DFT results

crystal  symmetry  functional  atomic volume [A^3/atom]
Ga₂PdNiZr₈  P422  MACE-MPA-0 (machine-learned potential)  20.0